CaAl2SiO6 in P2/c, No. 13 | HSE06 hybrid DFT | calculated minimum vertical gap between the valence and conduction bands 6.60 eV | bandgap calculated with spin–orbit coupling (SOC) 6.61 eV
AcScO2S in P4mm, No. 99 | HSE06 hybrid DFT | calculated minimum vertical gap between the valence and conduction bands 4.87 eV | bandgap calculated with spin–orbit coupling (SOC) 4.35 eV | calculated minimum direct band gap with spin-orbit coupling 4.72 eV
C6H4ClIO in P2_1/c, No. 14 | r2SCAN+rVV10 | calculated minimum vertical gap between the valence and conduction bands 3.53 eV | bandgap calculated with spin–orbit coupling (SOC) 3.47 eV
C5H4ClN3O2 in Pnma, No. 62 | HSE06 hybrid DFT | calculated minimum vertical gap between the valence and conduction bands 3.52 eV | bandgap calculated with spin–orbit coupling (SOC) 3.39 eV